- amorphous Ta3N5, reaction Ta-N + HBr → Ta-Br + H-N of one molecule with one Ta-N bond, at one 2.12 Å bond picked as typical, with the attacked Ta bonded to 6 N, and the leaving N to 4 Ta at angles of 88°, 99° and 171° to the bond, before the molecule comes: r2SCAN+rVV10 (remark: a learned potential made the glass) net atomic charge on the attacked Ta (Bader) 2.62 e, Bader charge on the leaving N atom -1.54 e